DFT results

Calculations on ZrTiCu intermetallic (P4/nmm, no. 129) with r²SCAN+rVV10 yield a mean density of states in a window of roughly ±0.2 eV centred on E$_F$ of 0.614 states/eV per atom.
With HSE, we obtain for a (100) slab of ordered W$_{0.25}$Mo$_{0.75}$C (Pmn2$_1$, no. 31) (4.3 Å film) a mean density of states in a window of roughly ±0.2 eV centred on E$_F$ of 0.443 states/eV per atom.